RuRhO$_{4}$ in P2$_{1}$/c, no. 14 was studied in GGA-PBE, where its average DOS within approximately ±0.4 eV of the Fermi level equals 0.547 states/eV per atom.
A neutral W vacancy (site 3 of 3) in W5MoN6 in Pmm2 (24-atom cell) was studied in GGA-PBE (remark: doubtful: the average over energy may be far from the value at the Fermi level itself, and can even change the other way), where its average DOS within approximately ±0.4 eV of the Fermi level equals 0.460 states/eV per atom.
Within LDA, a neutral Si-on-Ti antisite (site 2 of 2) in ZrTi3Si8 in C222 (24-atom cell) is found to have an average DOS within approximately ±0.4 eV of the Fermi level of 0.429 states/eV per atom.
A substitutional Si impurity at the Al site in CoNi$_{3}$Al$_{4}$ in Im$\bar{3}$m, no. 229 (site fraction 1/16) was studied in r²SCAN, where its average DOS within approximately ±0.4 eV of the Fermi level equals 0.362 states/eV per atom, its spin polarization P close to the Fermi level equals -13.02 %, its total spin moment per cell equals 6.044 Bohr magnetons and its highest spin moment of any atom equals 1.200 Bohr magnetons.
Within r²SCAN+rVV10, WTeSe in Pm, no. 6 is found to have an average DOS within approximately ±0.4 eV of the Fermi level of 0.218 states/eV per atom.
Within revPBE, a neutral vacancy on the N sublattice in TiN (32 atoms per supercell) is found to have an average DOS within approximately ±0.4 eV of the Fermi level of 0.410 states/eV per atom.
As measured, unstrained FeTe (P4/nmm) has an ordered moment of 2 μB (for Fe, approximate, slightly off-stoichiometric). Within LDA, FeTe in Cmme, no. 67 (at a (001) biaxial strain of -2.4%) is found to have an average DOS within approximately ±0.4 eV of the Fermi level of 0.878 states/eV per atom and a highest spin moment of any atom of 1.617 Bohr magnetons.
Within LAK, cubic perovskite SrNbO3 in Pm-3m is found to have an average DOS within approximately ±0.4 eV of the Fermi level of 0.243 states/eV per atom.
Within r²SCAN+D3(BJ), Mg$_{2}$In in P$\bar{6}$2m, no. 189 is found to have an average DOS within approximately ±0.4 eV of the Fermi level of 0.343 states/eV per atom.
CoCu in P-6m2 was studied in GGA-PBEsol, where its average DOS within approximately ±0.4 eV of the Fermi level equals 1.046 states/eV per atom, its spin polarization P close to the Fermi level equals -62.63 % and its highest spin moment of any atom equals 1.481 Bohr magnetons.
Within GGA-PBEsol, neutral Li at an interstitial site in TaSiC$_{2}$ in P6$_{3}$mc, no. 186 (32 atoms per supercell) is found to have an average DOS within approximately ±0.4 eV of the Fermi level of 0.354 states/eV per atom.
Within GGA-PBEsol, HfZrTi$_{4}$V$_{2}$Si$_{8}$ in Cmmm, no. 65 is found to have an average DOS within approximately ±0.4 eV of the Fermi level of 0.611 states/eV per atom.
Within PW91, a substitutional N impurity at the O site (next to 1 Cu) in Sr$_{2}$CuO$_{4}$ in I4/mmm, no. 139 (site fraction 1/20) is found to have an average DOS within approximately ±0.4 eV of the Fermi level of 0.487 states/eV per atom.
Within r²SCAN, a substitutional Ca impurity at the Y site in L12 YAl$_{3}$ in Pm$\bar{3}$m, no. 221 (25% Ca substitution) is found to have an average DOS within approximately ±0.4 eV of the Fermi level of 0.290 states/eV per atom.
TiNbCN in I$\bar{4}$m2, no. 119 was studied in MS2, where its average DOS within approximately ±0.4 eV of the Fermi level equals 0.335 states/eV per atom.
Within r²SCAN+SOC, lautite (CuAsS) in Pnma is found to have an average DOS within approximately ±0.4 eV of the Fermi level of 0.070 states/eV per atom.
A substitutional Te impurity at the P site (site 1 of 3) in Ca$_{2}$Cu$_{6}$P$_{5}$ in I4/mmm, no. 139 (20% Te substitution) was studied in GGA-PBEsol, where its average DOS within approximately ±0.4 eV of the Fermi level equals 0.292 states/eV per atom.
Within PBE+D3(BJ), a neutral vacancy on the Ta sublattice in TaWS$_{2}$Se$_{2}$ in P$\bar{6}$m2, no. 187 (24 atoms per supercell) is found to have an average DOS within approximately ±0.4 eV of the Fermi level of 0.382 states/eV per atom.
A substitutional Pb impurity at the Ge site (next to 6 Co and 3 Ti) in Ti$_{3}$Co$_{3}$Ge$_{2}$Si in P3, no. 143 (site fraction 1/6) was studied in LDA, where its average DOS within approximately ±0.4 eV of the Fermi level equals 0.739 states/eV per atom.
Within r²SCAN, neutral antisite Nb on the Ti sublattice (next to 12 Co, 2 Nb and 2 Ti) in Ti$_{2}$NbCo$_{8}$Al in Pmm2, no. 25 (24 atoms per supercell) (remark: doubtful) is found to have an average DOS within approximately ±0.4 eV of the Fermi level of 0.988 states/eV per atom, a spin polarization P close to the Fermi level of -22.32 %, a total spin moment per cell of 18.33 Bohr magnetons and a highest spin moment of any atom of 1.429 Bohr magnetons.
Within GGA-PBEsol, fluorite-type CoSi$_{2}$ in Fm$\bar{3}$m, no. 225 is found to have an average DOS within approximately ±0.4 eV of the Fermi level of 0.341 states/eV per atom.
In$_{2}$NAs in P3m1, no. 156 was studied in r²SCAN, where its average DOS within approximately ±0.4 eV of the Fermi level equals 0.123 states/eV per atom.
PdNi2Si6 in Fmmm was studied in LDA, where its average DOS within approximately ±0.4 eV of the Fermi level equals 0.307 states/eV per atom.
Within GGA-PBEsol, neutral antisite C on the Ge sublattice in Si$_{2}$CGe in R3m, no. 160 (28 atoms per supercell) is found to have an average DOS within approximately ±0.4 eV of the Fermi level of 0.228 states/eV per atom.
A neutral vacancy on the S sublattice in Nb$_{2}$SC MAX phase (32 atoms per supercell) was studied in PW91, where its average DOS within approximately ±0.4 eV of the Fermi level equals 0.453 states/eV per atom.
Within GGA-PBEsol, Zr$_{2}$TaC$_{2}$N in I4/mmm, no. 139 is found to have an average DOS within approximately ±0.4 eV of the Fermi level of 0.288 states/eV per atom.
Within GGA-PBE, Mn substituting for Li (next to 4 Ga and 4 Li) in Li2AuGa in F-43m (1 in 16) is found to have an average DOS within approximately ±0.4 eV of the Fermi level of 0.335 states/eV per atom, a spin polarization P close to the Fermi level of -10.42 %, a total spin moment per cell of 3.59 Bohr magnetons and a highest spin moment of any atom of 3.560 Bohr magnetons.
Within GGA-PBE, Hf$_{4}$TiCrN$_{6}$ in Cmmm, no. 65 is found to have an average DOS within approximately ±0.4 eV of the Fermi level of 0.342 states/eV per atom, a spin polarization P close to the Fermi level of 4.59 %, a highest spin moment of any atom of 2.694 Bohr magnetons and an alloy formation enthalpy from the I4/mmm parent compounds Hf$_{2}$TiN$_{3}$ and Hf$_{2}$CrN$_{3}$ of 3.233 meV per atom.
Within WC, CoAg in P$\bar{6}$m2, no. 187 is found to have an average DOS within approximately ±0.4 eV of the Fermi level of 1.088 states/eV per atom, a spin polarization P close to the Fermi level of -72.84 % and a highest spin moment of any atom of 1.738 Bohr magnetons.
ZrHf2Ta2N5 in Imm2 was studied in GGA-PBE, where its average DOS within approximately ±0.4 eV of the Fermi level equals 0.370 states/eV per atom.
In experiments on Fe0.6Ni0.4 (alloy, Fm-3m), the ordered moment is 2.44 μB (polycrystal, for Fe, 298 K, disordered, neutron scattering). Within LDA, Fe3Ni2 in P4/mmm is found to have an average DOS within approximately ±0.4 eV of the Fermi level of 1.026 states/eV per atom, a spin polarization P close to the Fermi level of -17.08 % and a highest spin moment of any atom of 2.518 Bohr magnetons.
Within r²SCAN, a neutral Si-on-Pt antisite (site 1 of 4) in Zr3TiPt4Si4 in Pm (24-atom cell) is found to have an average DOS within approximately ±0.4 eV of the Fermi level of 0.401 states/eV per atom.